Calculated properties

r²SCAN run on amorphous In-Ga-Zn-O (In:Ga:Zn = 2:1:3), Zn atom (bonded to 4 O; 2.95 Å from the defect) at an O vacancy holding two H (charge +2; as one H on metal and a hydroxyl; the missing O was bonded to 3 In and 1 Zn; nearest metals In at 2.1 Å, In at 2.1 Å, Zn at 2.5 Å, In at 2.6 Å and Zn at 3.2 Å) (remark: not checked against measurements; a learned potential made the glass; without the cell's charged background, about 0.2 eV higher per unit of positive charge; with the core hole its sign may differ) finished: Zn 1s binding energy shift without final-state effects, relative to the Zn average in the defect-free film = 0.27 eV, Zn 1s BE shift (initial state only, same atom, defective minus pristine) = 0.20 eV
transition-state theory with Eckart tunneling on ωB97M-V//ωB97X-D3(BJ) run on metathesis reaction MoH(O)2F + SiH4 → MoH2(O)2 + SiH3F in the gas phase (remark: not checked against measurements) finished: common logarithm of the high-pressure limiting rate coefficient in cm³ molecule⁻¹ s⁻¹ at 100 °C = -22.5, common logarithm of the high-pressure limiting rate coefficient in cm³ molecule⁻¹ s⁻¹ at 200 °C = -20.5, common logarithm of the high-pressure limiting rate coefficient in cm³ molecule⁻¹ s⁻¹ at 300 °C = -19.2, common logarithm of the high-pressure limiting rate coefficient in cm³ molecule⁻¹ s⁻¹ at 400 °C = -18.3
ωB97M-V/SMD//B3LYP-D4 with no outer waters and a literature proton hydration energy run on the aqueous equilibrium [Y(C4H5O6)(H2O)6]²⁺ ⇌ [Y(C4H4O6)(H2O)5]⁺ + H2O + H⁺, ligand, in any protonation state: L-tartrate (remark: this method missed its lab check; the method's mean absolute error on like measurements is 4.1 log units) finished: negative base-10 logarithm of the acid dissociation constant at 25 °C = -2.0, standard molar Gibbs energy of reaction at 25 °C = -11.6 kJ mol⁻¹
r²SCAN run on amorphous In-Ga-Zn-O (In:Ga:Zn = 2:3:1), O atom (bonded to 2 In and 2 Ga at 1.85 to 2.38 Å), non-defective cell, melt-quench realization 7 (remark: such values missed their lab check; a learned potential made the glass) finished: ¹⁷O quadrupolar coupling constant C_Q = -4.02 MHz, electric field gradient asymmetry parameter = 0.36
rev-vdW-DF2 run on bare Ru(0001), band of the Ru-C stretch of CH bonded to two C and Ru (mixed with the skeletal bend at CH bonded to two C and Ru; one mode per cell) at the reacting site before the step C5H5* + H* → CpH (earlier: CpH dissociates at a bond to H), 1.0 nm² cell (remark: not checked against measurements) finished: infrared band strength per cell for out-of-plane polarisation = 0.0 km/mol
rev-vdW-DF2 with spin-orbit coupling run on SMoSe/SeMoS bilayer of Janus MoSSe in the AbA BcB configuration, P = 1 GPa along the layer normal, ABC notation starting at the bottom, uppercase for anion sites (remark: not checked against measurements) finished: E_VBM(Γ) − E_vac (top side) = -6.034 eV, VBM weight on layer 1 from the bottom = 45 %, VBM weight on layer 2 from the bottom = 55 %, conduction band edge at a fraction 0.55 of the path from Γ to K with respect to the vacuum level above the slab = -4.823 eV, proportion of the conduction-band-edge state localised in layer 1 from the bottom = 58 %, proportion of the conduction-band-edge state localised in layer 2 from the bottom = 42 %
rev-vdW-DF2 on r2SCAN+rVV10 geometries run on amorphous LaAlO3, one H2O molecule, at one cell's lowest site, centred 2.4 Å from the nearest atom of the undisturbed glass, closest contact H to O 1.48 Å (remark: not checked against measurements; a learned potential made the glass; for the intact gas, which may also react with the glass) finished: E_sol (vs. free gas, < 0 if bound) = -0.50 eV
transition-state theory on r2SCAN+rVV10 run on amorphous phase of InGaZnO4, reaction In-O + H2 → In-H + H-O of one molecule with one In-O bond, one scissile bond of 2.09 Å picked for a low-energy TS, attacked In centre bearing 5 O, departing O bearing 1 Zn and 2 In at 93° and 132° to the scissile bond (remark: not checked against measurements; a learned potential made the glass; other bonds change too; the search is unsure in glasses with a metal; reducing the cations instead may be far more favourable; includes a lasting rearrangement of the glass; no tunnelling or back reaction) finished: decadic logarithm of the rate in s⁻¹, normalised per bond, with the dissolved molecules in equilibrium with 1 bar of gas at 400 °C = 2.1, decadic logarithm of the rate in s⁻¹, normalised per bond, with the dissolved molecules in equilibrium with 1 bar of gas at 900 °C = 4.0
rev-vdW-DF2 with HSE06 band edges run on Si2CN4 (Aea2), substitutional Ba on the Si site, each chemical potential set to the energy per atom of the pure element (remark: not converged with the cell's size; not checked against measurements) finished: defect formation enthalpy with the Fermi energy at midgap = 1.89 eV, defect charge state q (E_F at midgap) = -2 e
transition-state theory on HSE06-D3(BJ)//r2SCAN+rVV10 run on OH-terminated α-cristobalite SiO2(101) with 4.9 OH nm⁻² as single silanols, reaction O-Zr(NEtMe)3* + N2H4 → O-Zr(NEtMe)2(NHNH2)* + HNEtMe (co-reactant's ligand exchange; following O-H* + Zr(NEtMe)4 → O-Zr(NEtMe)3* + HNEtMe; the grafted Zr is bonded to one O and one OH of the surface), calculated in a cell of 1.63 square nanometers (remark: r2SCAN+rVV10 missed its lab check on barriers; a barrierless path may exist; a higher saddle may lie on the way; a lower path may exist) finished: base-10 logarithm of the forward reaction rate constant (s⁻¹) from the adsorbed complex at 100 °C = 2.4, base-10 logarithm of the forward reaction rate constant (s⁻¹) from the adsorbed complex at 200 °C = 4.5, base-10 logarithm of the forward reaction rate constant (s⁻¹) from the adsorbed complex at 300 °C = 5.8, base-10 logarithm of the forward reaction rate constant (s⁻¹) from the adsorbed complex at 400 °C = 6.8
optB88-vdW//rev-vdW-DF2 run on Hf(NH)Br4 adsorbed on Hf/N-terminated HfN(100) (remark: the same calculation in rev-vdW-DF2 missed its lab check) finished: ΔE_form (ref. Hf(s), HBr(g), NH3(g), H2(g)) = -11.71 eV
BEEF-vdW on rescaled rev-vdW-DF2 geometries run on outward sulfur transport at the MoSi2(112) surface (tetragonal phase, Si termination), initial state: most stable subsurface site down to 2.15 Å, final state: most stable surface site, 1.2 S atoms nm⁻² (remark: not checked against measurements; metastable, as a structure with a displaced host atom lies over 1 eV lower; the saddle leads to a state with a displaced host atom; not the effective barrier, as the route passes a lower minimum that would trap the atom) finished: energy of the saddle point relative to the starting site, without zero-point energy = 0.21 eV